Calculated properties

According to HSE06, an O vacancy in the near-interface region of SiO$_{2}$ on polar-face GaN (depth 1.4 Å in a-SiO$_{2}$ from interface 2 with the N face (000$\bar{1}$) of GaN, site with 2 Si neighbours) (remark: one site in one model; shallow levels aren't counted; includes a wider rearrangement of the stack) has a charge state with minimum formation energy at the GaN VBM of 2 e and a q(E$_{F}$ = E$_{CBM}$), GaN of 0.00 e.

At the r2SCAN level, vacant O site near the boundary between Al$_{2}$O$_{3}$ and GaN(0001) (0.8 Å from the Ga-face GaN (0001) interface (interface 1) into the amorphous Al$_{2}$O$_{3}$) (remark: one site in one model; shallow levels aren't counted; a lower structure may be missing) shows a charge state with minimum formation energy at the GaN VBM of 2 e and a q(E$_{F}$ = E$_{CBM}$), GaN of 0.00 e.

At the TASK level, interstitial H near the interface of Si$_{3}$N$_{4}$ with GaN of either polarity (0.2 Å into the amorphous Si3N4 from interface 2, the N face, (000-1), of GaN against Si3N4, bonded to 1 N at charge +1, bonded to 1 N at charge -1) (remark: one site in one model; shallow levels aren't counted; the H stays a proton, with its electrons on the stack's own atoms; its depth differs with its charge) shows a charge state with minimum formation energy at the GaN VBM of 1 e and a q(E$_{F}$ = E$_{CBM}$), GaN of -1 e.